An ordered monolayer of the thiol C8H18S (R-SH → RS* + ½ H2, R = octyl) on pristine (111) facet of Rh (molecules packed at 4.02 per nm², 1 to a cell) was studied in rev-vdW-DF2 (remark: not checked against measurements), where its reaction energy per molecule (from the uncoated surface and the gas, negative if favourable) equals -2.62 eV, its reaction energy per area (from the uncoated surface and the gas, negative if favourable) equals -10.5 eV/nm² and its work function of the uncoated surface equals 5.46 eV. An ordered monolayer of the alkyne C10H18 (R-C≡CH → RCC* + ½ H2, R = octyl) on bare Cu(111) (3.64 molecules per nm², 1 per cell) was studied in optB88-vdW on rev-vdW-DF2 geometries (remark: not checked against measurements), where its reaction energy per molecule (from the uncoated surface and the gas, negative if favourable) equals -1.52 eV. An ordered monolayer of the phosphonic acid C12H27O3P (R-PO(OH)2 → RPO3H* + H*, R = dodecyl, H* on a surface anion) on bare monoclinic HfO2(-111) (4.58 molecules per nm², 2 per cell) was studied in optB88-vdW on rev-vdW-DF2 geometries (remark: not checked against measurements; a proton has passed between the heads, so the equation gives their average form), where its reaction energy per molecule (from the uncoated surface and the gas, negative if favourable) equals -4.05 eV. Within rev-vdW-DF2, an ordered monolayer of the thiol C2H6S (R-SH → RS* + H*, R = ethyl, H* on a surface anion) on bare α-Al2O3(0001) (3.41 molecules per nm², 2 per cell) (remark: not checked against measurements) is found to have a reaction energy per molecule (from the uncoated surface and the gas, negative if favourable) of -1.56 eV and a reaction energy per area (from the uncoated surface and the gas, negative if favourable) of -5.3 eV/nm². Within rev-vdW-DF2, an ordered monolayer of the alkyne C20H38 (Si-H* + R-C≡CH → Si-CH=CHR*, R = octadecyl) on H–Si(111) (one H on each surface Si) (molecules packed at 3.13 per nm², 2 to a cell) (remark: not checked against measurements) is found to have a reaction energy per molecule (from the uncoated surface and the gas, negative if favourable) of -3.42 eV and a reaction energy per area (from the uncoated surface and the gas, negative if favourable) of -10.7 eV/nm². Within rev-vdW-DF2, an ordered monolayer of the thiol C12H26S (R-SH → RS* + ½ H2, R = dodecyl) on pristine (110) facet of W (molecules packed at 4.04 per nm², 2 to a cell) (remark: not checked against measurements) is found to have a reaction energy per molecule (from the uncoated surface and the gas, negative if favourable) of -3.34 eV, a reaction energy per area (from the uncoated surface and the gas, negative if favourable) of -13.5 eV/nm² and a work function of the uncoated surface of 5.07 eV. An ordered monolayer of the alkyne C20H38 (R-C≡CH → RCC* + ½ H2, R = octadecyl) on pristine (0001) facet of Ru (molecules packed at 3.97 per nm², 1 to a cell) was studied in rev-vdW-DF2 (remark: not checked against measurements), where its reaction energy per molecule (from the uncoated surface and the gas, negative if favourable) equals -4.08 eV, its reaction energy per area (from the uncoated surface and the gas, negative if favourable) equals -16.2 eV/nm² and its work function of the uncoated surface equals 5.39 eV. An ordered monolayer of the carboxylic acid C19H38O2 (R-COOH → RCOO* + H*, R = octadecyl, H* on a surface anion) on bare (101) surface of anatase TiO$_2$ (molecules packed at 2.58 per nm², 1 to a cell) was studied in r2SCAN+rVV10 on rev-vdW-DF2 geometries (remark: not checked against measurements), where its reaction energy per molecule (from the uncoated surface and the gas, negative if favourable) equals -2.87 eV. Within rev-vdW-DF2, an ordered monolayer of the amine C12H27N (R-NH2 → RNH2*, R = dodecyl) on pristine (110) facet of Mo (molecules packed at 3.58 per nm², 1 to a cell) (remark: not checked against measurements) is found to have a reaction energy per molecule (from the uncoated surface and the gas, negative if favourable) of -2.08 eV, a reaction energy per area (from the uncoated surface and the gas, negative if favourable) of -7.4 eV/nm² and a work function of the uncoated surface of 4.86 eV. Within BEEF-vdW on rev-vdW-DF2 geometries, an ordered monolayer of the silanetriol C2H8O3Si (O-H* + R-Si(OH)3 → O-Si(OH)2R* + H2O, R = ethyl) on (101) surface of α-cristobalite SiO$_2$ with a single-silanol density of 4.9 nm⁻² (molecules packed at 2.45 per nm², 1 to a cell) (remark: not checked against measurements; the silanes aren't cross-linked) is found to have a reaction energy per molecule (from the uncoated surface and the gas, negative if favourable) of -0.74 eV. Within r2SCAN+rVV10 on rev-vdW-DF2 geometries, an ordered monolayer of the phosphonic acid C2H7O3P (R-PO(OH)2 → RPO3H* + H*, R = ethyl, H* on a surface anion) on clean (001) surface of monoclinic WO$_3$ (molecules packed at 3.69 per nm², 2 to a cell) (remark: not checked against measurements; protons moved, so the layer isn't quite the equation's product) is found to have a reaction energy per molecule (from the uncoated surface and the gas, negative if favourable) of -2.25 eV. An ordered monolayer of the thiol C4H10S (R-SH → RS* + ½ H2, R = butyl) on pristine (111) facet of Pt (molecules packed at 4.28 per nm², 2 to a cell) was studied in r2SCAN+rVV10 on rev-vdW-DF2 geometries (remark: not checked against measurements), where its reaction energy per molecule (from the uncoated surface and the gas, negative if favourable) equals -1.94 eV and its work function of the uncoated surface equals 5.84 eV. An ordered monolayer of the sulfonic acid C18H38O3S (R-SO3H → RSO3* + H*, R = octadecyl, H* on a surface anion) on clean (-111) surface of monoclinic ZrO$_2$ (molecules packed at 4.51 per nm², 2 to a cell) was studied in rev-vdW-DF2 (remark: not checked against measurements), where its reaction energy per molecule (from the uncoated surface and the gas, negative if favourable) equals -3.62 eV and its reaction energy per area (from the uncoated surface and the gas, negative if favourable) equals -16.3 eV/nm². An ordered monolayer of the thiol C2H6S (R-SH → RS* + ½ H2, R = ethyl) on pristine (111) facet of Ag (molecules packed at 4.63 per nm², 1 to a cell) was studied in rev-vdW-DF2 (remark: not checked against measurements; without the metal adatoms that real thiolates bind), where its reaction energy per molecule (from the uncoated surface and the gas, negative if favourable) equals -0.82 eV and its reaction energy per area (from the uncoated surface and the gas, negative if favourable) equals -3.8 eV/nm². Within BEEF-vdW on rev-vdW-DF2 geometries, an ordered monolayer of the phosphonic acid C8H19O3P (R-PO(OH)2 → RPO3H* + H*, R = octyl, H* on a surface anion) on bare wurtzite ZnO(10-10) (molecules packed at 3.98 per nm², 2 to a cell) (remark: not checked against measurements; a proton has passed between the heads, so the equation gives their average form) is found to have a reaction energy per molecule (from the uncoated surface and the gas, negative if favourable) of -3.08 eV. An ordered monolayer of the thiol C10H5F17S (R-SH → RS* + ½ H2, R = 1H,1H,2H,2H-perfluorodecyl) on bare TiN(100) (2.8 molecules per nm², 1 per cell) was studied in optB88-vdW on rev-vdW-DF2 geometries (remark: not checked against measurements), where its reaction energy per molecule (from the uncoated surface and the gas, negative if favourable) equals -2.42 eV. An ordered monolayer of the silanetriol C2H8O3Si (O-H* + R-Si(OH)3 → O-Si(OH)2R* + H2O, R = ethyl) on β-Si3N4(0001) with 6.0 OH and 6.0 NH per nm² (2 molecules per nm², 1 per cell) was studied in BEEF-vdW on rev-vdW-DF2 geometries (remark: not checked against measurements; the silanes aren't cross-linked), where its reaction energy per molecule (from the uncoated surface and the gas, negative if favourable) equals -0.64 eV. Within rev-vdW-DF2, an ordered monolayer of the carboxylic acid C12H24O2 (R-COOH → RCOO* + ½ H2, R = undecyl) on pristine (0001) facet of Co (molecules packed at 5.44 per nm², 2 to a cell) (remark: not checked against measurements) is found to have a reaction energy per molecule (from the uncoated surface and the gas, negative if favourable) of -1.85 eV, a reaction energy per area (from the uncoated surface and the gas, negative if favourable) of -10.0 eV/nm² and a work function of the uncoated surface of 5.23 eV. An ordered monolayer of the phosphonic acid C18H39O3P (R-PO(OH)2 → RPO3H* + H*, R = octadecyl, H* on a surface anion) on clean Cu$_2$O(111) surface (molecules packed at 3.23 per nm², 1 to a cell) was studied in optB88-vdW on rev-vdW-DF2 geometries (remark: not checked against measurements; a non-stoichiometric surface may be more stable; includes a rearrangement of the surface), where its reaction energy per molecule (from the uncoated surface and the gas, negative if favourable) equals -4.26 eV. Within r2SCAN+rVV10 on rev-vdW-DF2 geometries, an ordered monolayer of the carboxylic acid C19H38O2 (R-COOH → RCOO* + ½ H2, R = octadecyl) on bare Ir(111) (3.93 molecules per nm², 1 per cell) (remark: not checked against measurements; a thicker slab probably binds a little more strongly) is found to have a reaction energy per molecule (from the uncoated surface and the gas, negative if favourable) of -2.40 eV.